First-principles data

PdNiCuIn2 in P3m1, neutral Cu-on-Pd antisite (next to 3 Cu, 5 In and 3 Ni), 30-atom cell, from the pure elements; GGA-PBEsol; defect formation energy 0.7 eV
NiO in Fm-3m, Sb substituting for Ni, 1 in 16; r²SCAN (remark: not the ground state); lattice parameter a 4.245 Å; mean dopant-site bond length (CN = 6) 2.230 Å; change in cell volume per atom 4.093 %
ZnSr<sub>2</sub>PAs in Cmc2<sub>1</sub>; PET-OMAD-S+D3(BJ) (machine-learned potential); E<sub>f</sub> -1.0 eV/atom
ordered Ge<sub>5</sub>Sn<sub>1.5</sub>Si<sub>0.5</sub>C in Cm; GGA-PBEsol; atomic volume 21 Å^3/atom
Ag<sub>4</sub>PdMg<sub>5</sub>, slab model of the (101) surface, parent-cubic {510} orientation, with a thickness of about 13 Å; HSE; E<sub>vac</sub> − E<sub>F</sub> 3.7 eV
ordered YGa<sub>1.5</sub>Sc<sub>0.5</sub>N<sub>3</sub> in C2; HSE (remark: doubtful: the cell and its end members may not have kept one structure); excess enthalpy over a mechanical mixture of C2/m Y<sub>5</sub>ScN<sub>6</sub> and C2/m Ga<sub>5</sub>ScN<sub>6</sub> 96.66 meV atom⁻¹
Mo<sub>5</sub>V<sub>6</sub>Ti, slab model of the (010) surface, thickness ≈ 13 Å, indexed as {110} in the underlying cubic cell, Mn substituted for the outermost V; GGA-PBEsol (remark: doubtful); total magnetic moment per atom 0.0 μB/atom
scheelite zirconium germanate; DD-PBE0; computed maximum gap around the Fermi energy 6.230 eV; computed gap between the highest occupied and lowest unoccupied levels 6.230 eV